mTASK gives Ag3Co5 intermetallic (Pmm2, No. 25) a density of states within about 0.2 eV of the Fermi level of 0.571 states/eV per atom, a spin polarisation near the Fermi level of -61.26 % and a largest spin moment on one atom of 2.129 μB. rVV10 gives Os2Fe4GaSn (Amm2) a density of states within about 0.2 eV of the Fermi level of 0.997 states/eV per atom, a spin polarisation near the Fermi level of -15.00 % and a largest spin moment on one atom of 2.138 μB. LAK gives ZrCoZn5 (P4/mmm) a density of states within about 0.2 eV of the Fermi level of 0.533 states/eV per atom. DFT-PBEsol predicts that Nb6MoPd (Cmmm) (at 6 GPa) has a density of states within about 0.2 eV of the Fermi level of 0.775 states/eV per atom. BEEF-vdW gives TaWPtS6 (Cm) (remark: doubtful: the average over energy may be far from the value at the Fermi level itself, and can even change the other way) a density of states within about 0.2 eV of the Fermi level of 0.421 states/eV per atom. WC gives the magnesium copper palladium germanide Mg4CuPdGe2 (P-6m2, No. 187) (+2% uniaxial strain along [1-100], other dimensions held) a density of states within about 0.2 eV of the Fermi level of 0.349 states/eV per atom. OFR2 predicts that delafossite PdCoO2 (R-3m) (+1% uniaxial strain along [0001]) has a density of states within about 0.2 eV of the Fermi level of 0.156 states/eV per atom and a mean Fermi velocity of 5.439 10⁵ m/s. rSCAN gives Co4PdPt3 intermetallic (P-6m2, No. 187) a density of states within about 0.2 eV of the Fermi level of 0.862 states/eV per atom, a spin polarisation near the Fermi level of -64.55 % and a largest spin moment on one atom of 2.084 μB. WC predicts that FePt3Cu2 intermetallic (P4/mmm, No. 123) has a density of states within about 0.2 eV of the Fermi level of 0.544 states/eV per atom, a spin polarisation near the Fermi level of -45.33 % and a largest spin moment on one atom of 3.190 μB. mBEEF predicts that the lead germanide PbGe3 (P-4m2, No. 115) (on the lattice of SnGe3) has a density of states within about 0.2 eV of the Fermi level of 0.064 states/eV per atom. DFT-PBEsol gives GdNiO2 (P4/mmm) a density of states within about 0.2 eV of the Fermi level of 0.370 states/eV per atom, a mean Fermi velocity of 4.175 10⁵ m/s, a spin polarisation near the Fermi level of -11.12 % and a largest spin moment on one atom of 6.850 μB. DFT-PBEsol gives the molybdenum aluminum carbide Mo2Al2C (P6_3/mmc, No. 194) (on the lattice of Mo2Ga2C) a density of states within about 0.2 eV of the Fermi level of 0.407 states/eV per atom. optB86b-vdW predicts that Co3CuIn4 (P3m1) has a density of states within about 0.2 eV of the Fermi level of 1.121 states/eV per atom, a spin polarisation near the Fermi level of -64.93 % and a largest spin moment on one atom of 1.717 μB. DFT-PBEsol predicts that NaAu3VTe4 (P-43m) has a density of states within about 0.2 eV of the Fermi level of 0.420 states/eV per atom, a spin polarisation near the Fermi level of 99.84 % and a largest spin moment on one atom of 1.234 μB. DFT (LDA) gives CoNi4Al5 (P3m1) (-3.6% biaxial strain in the (0001) plane, other dimensions held) a density of states within about 0.2 eV of the Fermi level of 0.690 states/eV per atom, a spin polarisation near the Fermi level of -15.60 %, a largest spin moment on one atom of 0.725 μB, an energy relative to the unstrained cell of 36.88 meV/atom and a mean in-plane stress, positive in tension of -14.92 GPa. r²SCAN+D3(BJ) predicts that AuHSe (P-1, No. 2) has a density of states within about 0.2 eV of the Fermi level of 0.436 states/eV per atom, a shear modulus (Hill average) of 8.75 GPa, a Young's modulus (Hill average) of 22.53 GPa and a Poisson's ratio (Hill average) of 0.288. DFT (LDA) gives CoAu3Ta4 (P-3m1) a density of states within about 0.2 eV of the Fermi level of 0.736 states/eV per atom. rVV10 gives NiTaNb2W4 intermetallic (C2/m, No. 12) (-3% biaxial strain in the (001) plane) a density of states within about 0.2 eV of the Fermi level of 0.770 states/eV per atom. AM05 predicts that the palladium indium tin antimonide Pd4InSn2Sb (Pmm2, No. 25) (on the lattice of Ni4InSn2Sb) has a density of states within about 0.2 eV of the Fermi level of 0.348 states/eV per atom. N12-SX gives CuAl2-type dichromium boride (+2% biaxial strain in the (001) plane) a density of states within about 0.2 eV of the Fermi level of 0.365 states/eV per atom. DFT-HSE06 predicts that MgZrPd2 intermetallic (Fm-3m, No. 225) has a density of states within about 0.2 eV of the Fermi level of 0.487 states/eV per atom, a mean Fermi velocity of 6.770 10⁵ m/s, a shear modulus (Hill average) of 38.95 GPa, a Young's modulus (Hill average) of 106.2 GPa, an elastic constant C11 of 166.6 GPa and an elastic constant C12 of 110.2 GPa. DFT-PBEsol predicts that MgPdAu6 intermetallic (I4/mmm, No. 139) (-2.4% biaxial strain in the (001) plane) has a density of states within about 0.2 eV of the Fermi level of 0.281 states/eV per atom and a mean in-plane stress, positive in tension of -3.866 GPa. DFT-PBEsol predicts that W2Co3PtNi2 intermetallic (Pmm2, No. 25) (+0.75% uniaxial strain along [001]) has a density of states within about 0.2 eV of the Fermi level of 0.791 states/eV per atom, an energy relative to the unstrained cell of 0.495 meV/atom and a uniaxial stress, positive in tension of 1.817 GPa. DFT-r2SCAN gives the scandium zinc sulfide Sc3ZnS (Cmcm, No. 63) a density of states within about 0.2 eV of the Fermi level of 0.500 states/eV per atom.